crystal & space group & case & functional & remark & result \\
\hline
Li2O & Fm-3m & electrons & HSE06 with spin–orbit coupling & - & Seebeck coefficient at 900 K (doping 1e+18 per cm³) -648 μV/K; Seebeck coefficient at 900 K (doping 1e+19 per cm³) -450 μV/K; Seebeck coefficient at 900 K (doping 1e+20 per cm³) -256 μV/K; Seebeck coefficient at 900 K (doping 1e+21 per cm³) -96 μV/K \\
RuPtBaO6 & P312 & temp. 300 K & r2SCAN & metallic, and in good metals electrons carry most of the heat; the lattice part leaves out scattering by electrons, so may be too high & lattice thermal conductivity within one 100 nm grain (a) 4.9 W/(m K); lattice thermal conductivity within one 100 nm grain (b) 4.9 W/(m K); lattice thermal conductivity within one 100 nm grain (c) 1.9 W/(m K) \\
NaSi & C2/c & - & r2SCAN & - & electronic permittivity 7.69; ionic permittivity 6.63; refractive index 2.77; birefringence 0.101; reflectance below the gap 0.221; electronic polarisability 7.81 Å³ per formula unit \\
CoSrP2O7 & P21/c & temp. 600 K & r2SCAN+U & - & lattice thermal conductivity (a) 1.6 W/(m K); lattice thermal conductivity (b) 1.6 W/(m K); lattice thermal conductivity (c) 1.4 W/(m K) \\
Ti3Si & P42/n & temp. 600 K & r2SCAN & - & frequency below which heat is carried in 100 nm grains (50%) 80 cm-1; frequency below which heat is carried in 100 nm grains (90%) 175 cm-1 \\
SnGeO4 & I41md & - & r2SCAN & signs depend on the cell's orientation & ions' part of the Pockels coefficient (r33) 0.16 pm/V; ions' part of the Pockels coefficient (r13) 0.20 pm/V; ions' part of the Pockels coefficient (r51) 0.04 pm/V \\
ErPdTl & P-62m & - & r2SCAN & - & rms displacement at 298 K (Er, c) 0.086 Å; rms displacement at 298 K (Er, perpendicular to c) 0.104 Å; rms displacement at 298 K (Pd, c) 0.112 Å; rms displacement at 298 K (Pd, perpendicular to c) 0.094 Å; rms displacement at 298 K (Tl, c) 0.103 Å; rms displacement at 298 K (Tl, perpendicular to c) 0.091 Å \\
HfF4 & P21/c & at 600 K & r2SCAN & - & frequency below which heat is carried in 100 nm grains (50%) 63 cm-1; frequency below which heat is carried in 100 nm grains (90%) 190 cm-1 \\